Calculated properties

InAlN2 (P3m1), at 2 GPa
functional: PBEsol+D3
theoretical Eg^dir: 0.989 eV
measured: Al0.5In0.5N (alloy, wurtzite, P63mc): optical gap = 2.56 eV (film, sputtered on sapphire, degenerate n-type 10^20-10^21 cm-3, Burstein-Moss shifted)

Al3InS6 (Cm)
functional: HSE06
theoretical Eg^dir: 3.456 eV

Ga6P2As3Sb (P-4m2), +1% biaxial strain in the (001) plane
functional: HSE06
theoretical Eg^dir: 1.198 eV
E_strain: 1.753 meV/atom
avg. in-plane stress (+ = tension): 1.210 GPa

NaC (#189)
functional: WC
theoretical Eg^dir: 3.168 eV